Crystal; Space group; Theory; Result
La2Rh2Y3; C2/m, monoclinic; r2SCAN; "nearest-neighbour bond length d(Y–Rh) 2.81 Å; nearest-neighbour bond length d(La–Rh) 2.82 Å"
MnAl2I6Br2; C2/m; r2SCAN+U+rVV10; "nearest-neighbour bond length d(Al–Br) 2.34 Å; nearest-neighbour bond length d(Al–I) 2.49 Å; nearest-neighbour bond length d(Mn–Br) 2.79 Å"
Al4NiZr; Cmcm, orthorhombic; r2SCAN; "nearest-neighbour bond length d(Ni–Al) 2.28 Å; NN Al–Al separation 2.58 Å; nearest-neighbour bond length d(Zr–Al) 2.84 Å"
CaMg4; Immm, orthorhombic; r2SCAN; "NN Mg–Mg separation 3.01 Å; nearest-neighbour bond length d(Ca–Mg) 3.47 Å"
Ag3Ca4; R-3m, rhombohedral; r2SCAN; nearest-neighbour bond length d(Ca–Ag) 3.15 Å
BInIr2Ni; P4/mmm, tetragonal; r2SCAN; "nearest-neighbour bond length d(Ni–B) 1.97 Å; nearest-neighbour bond length d(Ir–B) 2.06 Å; nearest-neighbour bond length d(Ir–In) 2.85 Å"
HfFeCo2; R-3m; r2SCAN; "nearest-neighbour bond length d(Fe–Co) 2.39 Å; nearest-neighbour bond length d(Hf–Co) 2.79 Å; nearest-neighbour bond length d(Hf–Fe) 2.83 Å"
In6Ni4Sr; I-42m, tetragonal; r2SCAN; "NN Ni–Ni separation 2.53 Å; nearest-neighbour bond length d(Ni–In) 2.58 Å; nearest-neighbour bond length d(Sr–In) 3.30 Å"